DFT results

formula & space group & case & functional & result \\
\hline
Ir₂MnAl & P4/mmm, #123 & double counting: fixed, kelvin: 600 & PBEsol+DMFT at 600 K with a fixed double counting, paramagnetic & charge gap of the paramagnetic DMFT solution 0.0 eV; largest long-lived local moment along one axis in paramagnetic DMFT 3.8 Bohr magnetons; largest equal-time local moment ⟨m_z²⟩^(1/2) from dynamical mean-field theory (DMFT) 3.90 Bohr magnetons \\
MoNi & P2₁/m, #11 & - & r2SCAN & G 89 GPa; modulus of elasticity in tension 240 GPa \\